crystal, space group, functional, calculated VBM–CBM gap [eV]
ZnMnCr4S8, F-43m, DFT (r2SCAN), 0.99
potassium magnesium chloride K2MgCl4, "I4/mmm, No. 139", hybrid DFT (HSE06), 6.38